DFT results

With r2SCAN, we obtain for the Sc-La pair (Sc<sub>Zr</sub>–La<sub>Zr</sub>) in monoclinic ZrO<sub>2</sub> (remark: the host may rearrange around La_Zr–Sc_Zr(0)) a metastable transition level above valence band (0/-1) of 0.70 eV.
Calculations on the Ti-P pair (Ti<sub>Si</sub>–P<sub>Si</sub>) in beta-Si<sub>3</sub>N<sub>4</sub> (space group No. 176) with HSE06 yield a metastable transition level above valence band (0/-1) of 4.63 eV, a metastable transition level below conduction band (0/-1) of 1.15 eV, a metastable transition level above valence band (-1/-2) of 4.15 eV and a metastable transition level below conduction band (-1/-2) of 1.63 eV.
With r2SCAN, we obtain for the vacancy-N pair (V<sub>La</sub>–N<sub>O</sub>) in hexagonal La<sub>2</sub>O<sub>3</sub> (remark: the host may rearrange around N_O–v_La(0)) a metastable transition level above valence band (0/-1) of 2.05 eV.
Calculations on a Hf monovacancy (V<sub>Hf</sub>) in monoclinic HfO<sub>2</sub> (space group No. 14) with HSE06 (remark: v_Hf(-4) may not be converged) yield a metastable transition level above valence band (-3/-4) of 1.89 eV and a metastable transition level below conduction band (-3/-4) of 3.80 eV.